{"formula": "ZnCu2Ni", "sg": "P4/mmm, no. 123", "case": "+1% isotropic strain within the (001) plane", "xc": "PET-MAD-S 1.6 (machine-learned potential)", "energy relative to the unstrained cell [meV/atom]": 1.364, "mean in-plane stress, positive in tension [GPa]": 1.807}
{"formula": "ordered Ta0.5Nb0.5C", "sg": "P4/mmm, no. 123", "case": "+1.5% uniaxial deformation along [110]", "xc": "GGA-PBEsol", "density of states within about 0.2 eV of the Fermi level [states/eV per atom]": 0.333, "mean Fermi velocity [10⁵ m/s]": 8.613, "energy relative to the unstrained cell [meV/atom]": 4.210, "uniaxial stress, positive in tension [GPa]": 8.692}